{"compound": "TaPd4PtAu2Bi", "space_group": "Amm2", "method": "GGA-PBEsol", "E_f [eV atom⁻¹]": -0.34}
{"compound": "Cu3O4 (1 3 0) surface", "space_group": "Cmmm", "method": "r2SCAN+U+rVV10", "vacuum work function [eV]": 7.05}
{"compound": "Mg13Al16", "space_group": "I-43m", "method": "r²SCAN", "net magnetic moment μ [Bohr magnetons per atom]": 0.00}
{"compound": "GeS10Zn9", "space_group": "C2221", "method": "r²SCAN", "net magnetic moment μ [Bohr magnetons per atom]": 0.00}
{"compound": "Cs2N4Sn2W (01-12) surface", "space_group": "R-3", "method": "r2SCAN+rVV10", "remark": "perhaps lowered by a distortion", "E_surf [J/m²]": 0.23}
{"compound": "CuZn2GaTe4", "space_group": "P2221", "system": "(201) surface", "method": "r²SCAN", "remark": "may be polar", "E_surf [J/m²]": 0.41}
{"compound": "AgCd3O12P3Pd", "space_group": "C2/c", "method": "r2SCAN+rVV10", "net magnetic moment μ [Bohr magnetons per atom]": 0.00}
{"compound": "AsGa3S3", "space_group": "Cmc21", "method": "derived from HSE06, and from the study of doping limits (r2SCAN+rVV10, against HSE06's band edges)", "doping-limit window width [eV]": 1.48}